Calculated properties

Calculations on substitutional Ru on Ti sites at the (113) twin boundary in C54 TiSi$_2$ (coverage of 2.79 solute atoms per nm², with c the longest axis and a the shortest) with r²SCAN (remark: the solute changed the boundary's structure) yield a shortest Ru-Si distance of 2.36 Å, a Bader charge of the Ru solute of -1.18 e and an expansion normal to the boundary, relative to the clean one of 0.02 Å.

Calculations on Ru substituting for Ni at the (101) twin boundary in MnP-type NiSi (1.98 solute atoms per nm²) with r²SCAN (remark: a lower structure may exist; the solute's site lies off the boundary plane) yield a shortest Ru-Si distance of 2.31 Å, a shortest Ru-Ni distance of 2.66 Å, a Bader charge of the Ru solute of -1.13 e and an expansion normal to the boundary, relative to the clean one of 0.07 Å.